Calculations on the reaction C2H6* → 2 CH3* on Mo/Si-terminated tetragonal MoSi2(110) with optB88-vdW//rev-vdW-DF2 (remark: not checked against measurements) yield a reaction energy (each species adsorbed separately) of 0.50 eV.
With ωB97M-V//r2SCAN+rVV10, we obtain for the reaction O-H* + (O)2ZrCl2* → (O)3ZrCl* + HCl (later ligand exchange; following O-H* + ZrCl4 → O-ZrCl3* + HCl and then O-H* + O-ZrCl3* → (O)2ZrCl2* + HCl; the grafted Zr is bonded to two O and one OH of the surface) on hydroxylated (0001) surface of α-Al₂O₃ with a bridging OH density of 15.3 nm⁻² (1.37 nm² slab cell) (remark: not checked against measurements; other bonds change too) a reaction energy (to the separated products) of 1.59 eV.
With r2SCAN+rVV10//rev-vdW-DF2, we obtain for the surface dissociation step CH₂CH₂NH₂* + * → CHCH₂NH₂* + H* on Co/Si-terminated CoSi₂(110) (remark: not checked against measurements) a reaction energy (each species adsorbed separately) of 0.05 eV.
With r2SCAN+rVV10, we obtain for the reaction N-H* + N-Ta(NMe2)4* → (N)2Ta(NMe2)3* + HNMe2 (later ligand exchange; following N-H* + Ta(NMe2)5 → N-Ta(NMe2)4* + HNMe2; the grafted Ta is bonded to one NH of the surface) on β-Si₃N₄(0001) terminated with 6.0 NH₂ and 6.0 NH groups per nm² (periodic cell with a 1.50 nm² cross section) (remark: not checked against measurements; may be largely strain) a reaction energy (to the separated products) of 0.96 eV, a reaction energy (to the adsorbed products, before desorption) of 0.67 eV and a desorption energy of the gaseous product of 0.29 eV.
Calculations on the reaction Si-OH + H2S → Si-SH + H2O of one molecule with one Si-OH bond in amorphous SiO₂ with one OH group per six Si atoms (Si₃₆O₇₅H₆ model) (at one typical 1.61 Å bond of the attacked SiO4 unit, leaving O attached to 1 H and 1 Si, its other bond at 120° to this one) with r2SCAN on r2SCAN+rVV10 geometries (remark: the same calculation in r2SCAN+rVV10 missed its lab check on reaction energies; the glass is a bond-switching model) yield a reaction energy (from the free gas and the empty glass, with the by-product removed to the gas, negative if favourable) of 0.81 eV.
With optB88-vdW//rev-vdW-DF2, we obtain for hydrogen atom transfer from adsorbed 1,3-cyclohexadiene to the Cu(111) surface to leave the adsorbed CH₂CHCHCHCHCH ring (chd: 1,3-cyclohexadiene) (remark: not checked against measurements) a reaction energy (each species adsorbed separately) of 0.16 eV.
With rev-vdW-DF2, we obtain for the surface reaction CHCHCHC* + O* ⟶ CCHCHC* + OH* on the Pt(111) slab (remark: not checked against measurements) a reaction energy (each species adsorbed separately) of -0.14 eV.
With r2SCAN on r2SCAN+rVV10 geometries, we obtain for the reaction Al-O + H2 → Al-H + H-O of one molecule with one Al-O bond in LaAlO₃ (amorphous) (one scissile bond of 1.71 Å chosen for a low-energy product, 4 O around the attacked Al, 1 Al and 2 La around the leaving O at 128° and 130° to the scissile bond) (remark: the same calculation in r2SCAN+rVV10 missed its lab check on reaction energies; a learned potential made the glass; other bonds change too; the search is unsure in glasses with a metal; the molecule splits at another bond first; the attacked bond doesn't fully break) a reaction energy (from the free gas and the empty glass, negative if favourable) of 0.08 eV.
With PBE0-D3(BJ) on r2SCAN+rVV10 geometries, we obtain for the reaction In-O + H2S → In-SH + H-O of one molecule with one In-O bond in amorphous In2O3 (at one 2.32 Å bond picked for a low product, with the attacked In bonded to 5 O, and the leaving O to 4 In at angles of 90°, 105° and 135° to the bond) (remark: the same calculation in r2SCAN+rVV10 missed its lab check on reaction energies; a learned potential made the glass; other bonds change too; the search is unsure in glasses with a metal; the molecule falls apart with no barrier; includes a lasting rearrangement of the glass) a reaction energy (from the free gas and the empty glass, negative if favourable) of 0.58 eV.
Calculations on the reaction Al(N(CH3)2)(Cp)* → Al(N(CH3)2)* + (Cp)* on Al-terminated D023-ZrAl3(110) with rev-vdW-DF2 (remark: this method puts whole depositions too far uphill) yield a reaction energy (each species adsorbed separately) of 0.43 eV.
With PBE0-D3(BJ) on r2SCAN+rVV10 geometries, we obtain for the reaction Al-O + H2 → Al-H + H-O of one molecule with one Al-O bond in Zr₂Al₂O₇ (amorphous) (one site chosen for a low-lying TS, bond length 1.86 Å, attacked Al neighbors: 5 O, leaving O neighbors: 2 Al + 2 Zr, angles to the bond: 90°, 132°, 140°) (remark: the same calculation in r2SCAN+rVV10 missed its lab check on reaction energies; a learned potential made the glass; other bonds change too; the search is unsure in glasses with a metal) a reaction energy (from the free gas and the empty glass, negative if favourable) of 0.55 eV.
Calculations on the ZrF₃* → ZrF₂* + F* step on ZrSi₂(021) with Si termination and axes c < a < b with rev-vdW-DF2 (remark: this method puts whole depositions too far uphill) yield a reaction energy (each species adsorbed separately) of 0.29 eV.
With r2SCAN+rVV10, we obtain for the reaction Sn-O + H2 → Sn-H + H-O of one molecule with one Sn-O bond in SnO₂ (amorphous) (local geometry of one bond selected for a low transition state: length 2.05 Å, Sn–O–Sn angles involving it 102° and 131°, 5 O nearest neighbours at the attacked Sn, 3 Sn at the leaving O) (remark: this method missed its lab check on reaction energies; a learned potential made the glass; other bonds change too; the search is unsure in glasses with a metal; reducing the cations instead may be far more favourable; the attacked bond doesn't fully break) a reaction energy (from the free gas and the empty glass, negative if favourable) of -0.57 eV.
Calculations on the reaction AlCpCl* → Al(Cp)* + Cl* on Al/Cu-terminated η2-CuAl(001) (axes b < c < a) with RPBE//rev-vdW-DF2 (remark: this method puts whole depositions too far uphill) yield a reaction energy (each species adsorbed separately) of -0.10 eV.
With r2SCAN+rVV10//rev-vdW-DF2, we obtain for the reaction H2* → 2 H* on Ru/Si-terminated CsCl-type RuSi(110) precovered with 14.4 Si per nm² (simulation cell of 0.97 nm² in the surface plane) (remark: not checked against measurements; the surface itself rearranges) a reaction energy (each species adsorbed separately) of -0.41 eV.
Calculations on the surface reaction CHCHCHC* + O* ⟶ CCHCHC* + OH* on the Ir(100) slab with RPBE//rev-vdW-DF2 (remark: not checked against measurements) yield a reaction energy (each species adsorbed separately) of -0.23 eV.
Calculations on the reaction SiH3Cl* → SiH2Cl* + H* on Si-terminated MnP-type RhSi(011) (axes b < a < c) precovered with 4.4 CH2CHCH2 per nm² (simulation cell of 1.58 nm² in the surface plane) with r2SCAN+rVV10//rev-vdW-DF2 (remark: not checked against measurements; an adsorbed state may be short-lived; the layer rearranges into a higher form than its reference, and a lower one may exist) yield a reaction energy (each species adsorbed separately) of -0.89 eV.
With rev-vdW-DF2 on r2SCAN+rVV10 geometries, we obtain for the reaction Si-C + CH3OH → Si-OCH3 + H-C of one molecule with one Si-C bond in Si₂₈B₂₄N₅₄C₈H₁₀ model of amorphous SiBCN with 8 at.% hydrogen (mean of representative bonds, n = 3) (remark: the same calculation in r2SCAN+rVV10 missed its lab check on reaction energies; the glass is a bond-switching model; this glass's gap and easiest reactions may be those of defects; many such bonds gave no path; at some sites the attacked bond doesn't fully break) a reaction energy (from the free gas and the empty glass, negative if favourable) of 2.79 eV.
With optB88-vdW//rev-vdW-DF2, we obtain for the reaction CH3CHCH3* → CH3CCH3* + H* on Al-terminated NiAl(100) (remark: not checked against measurements) a reaction energy (each species adsorbed separately) of -0.04 eV.
Calculations on the reaction N2H4* → 2 NH2* on Mo(110) precovered with 2.7 N(CH3)2 per nm² (1.12 nm² cell) with optB88-vdW//rev-vdW-DF2 (remark: not checked against measurements) yield a reaction energy (each species adsorbed separately) of -3.02 eV.
Calculations on the reaction Me-amd* + HI* → HMe-amd* + I* on Co(0001) (HMe-amd: N,N'-dimethylacetamidine, Me-amd: N,N'-dimethylacetamidinate) with r2SCAN+rVV10//rev-vdW-DF2 (remark: not checked against measurements) yield a reaction energy (each species adsorbed separately) of -1.78 eV.
With rev-vdW-DF2, we obtain for the reaction Ti(cyclo[CCHCHCHCH])(Cp)* → Ti(Cp)* + cyclo[CCHCHCHCH]* on N/Ti-terminated TiN(100) (remark: this method puts whole depositions too far uphill) a reaction energy (each species adsorbed separately) of 1.68 eV.
Calculations on the reaction Al-O + HF → Al-F + H-O of one molecule with one Al-O bond in amorphous MgAl2O4 (at one 1.84 Å bond picked for a low transition state, with the attacked Al bonded to 5 O, and the leaving O to 2 Al and 1 Mg at angles of 94° and 141° to the bond) with rev-vdW-DF2 on r2SCAN+rVV10 geometries (remark: the same calculation in r2SCAN+rVV10 missed its lab check on reaction energies; a learned potential made the glass; other bonds change too; the search is unsure in glasses with a metal; the attacked bond doesn't fully break) yield a reaction energy (from the free gas and the empty glass, negative if favourable) of -1.19 eV.
With RPBE//rev-vdW-DF2, we obtain for dissociation of adsorbed SiF₂CH₃ into SiFCH₃* and F* on Si-terminated Mo₅Si₃(110) (remark: not checked against measurements) a reaction energy (each species adsorbed separately) of 0.02 eV.
Calculations on acac* → CH₃C(O)CHC(CH₂)O* + H* on Al/Ru-terminated RuAl(110) (acac: acetylacetonate) with rev-vdW-DF2 (remark: not checked against measurements) yield a reaction energy (each species adsorbed separately) of -0.18 eV.
Calculations on the etch step SF4(g) → F (on 1 Ge) + SF3 (on 1 O) (SF4 breaking its S-F bond) on clean rutile GeO₂(110) surface (periodic slab with a lateral area of 1.07 nm²) with r2SCAN+rVV10 (remark: not checked against measurements; sensitive to the slab's thickness) yield a reaction energy (from the separated reactants to the product) of -1.80 eV.
Calculations on the reaction Al(acac)Cl* → AlCl* + acac* on Al/Cu-terminated θ-CuAl2(101) (acac: acetylacetonate) with r2SCAN+rVV10//rev-vdW-DF2 (remark: this method puts whole depositions too far uphill) yield a reaction energy (each species adsorbed separately) of 0.79 eV.
Calculations on TaF* dissociation to Ta* + F* on Si-precovered (15.7 nm⁻²) Si-terminated TaSi₂(10-12) (simulation cell of 1.53 nm² in the surface plane) with r2SCAN+rVV10//rev-vdW-DF2 (remark: this method puts whole depositions too far uphill; the surface itself rearranges; the layer rearranges into a lower form than its reference; an adsorbed state may be short-lived; the layer has a lower arrangement that the search missed; the layer is metastable) yield a reaction energy (each species adsorbed separately) of 0.58 eV.
Calculations on the reaction HfCpN* → Hf(Cp)* + N* on Hf/N-terminated HfN(100) with r2SCAN+rVV10//rev-vdW-DF2 (remark: this method puts whole depositions too far uphill) yield a reaction energy (each species adsorbed separately) of 2.40 eV.
Calculations on the reaction Ge-Ge + NH3 → Ge-NH2 + H-Ge of one molecule with one Ge-Ge bond in GeSe (amorphous) (lowest located in a site search for this bond type) with rev-vdW-DF2 on r2SCAN+rVV10 geometries (remark: the same calculation in r2SCAN+rVV10 missed its lab check on reaction energies; a learned potential made the glass) yield a reaction energy (from the free gas and the empty glass, negative if favourable) of 0.59 eV.
Calculations on the ligand transfer O* + PF5 → O-PF4* + F*, which hands F to a top Mo atom (originally bonded to 6 O) on bare α-MoO3(010) (1.29 nm² cell) with RPBE//r2SCAN+rVV10 (remark: not checked against measurements; the ligand ends on another atom; the slab may be too thin) yield a reaction energy (from the separated reactants to the product) of 1.55 eV.
Calculations on the reaction Cl* + H* → HCl(g) (recombinative desorption) at facing atoms of two dimer rows (Ge-Cl and Ge-H) on otherwise bare Ge(001)-(2×1) (2.56 nm² slab cell) with RPBE//r2SCAN+rVV10 (remark: not checked against measurements) yield a reaction energy (to the separated products) of 0.99 eV, a reaction energy (to the adsorbed products, before desorption) of 0.97 eV and a desorption energy of the gaseous product of 0.03 eV.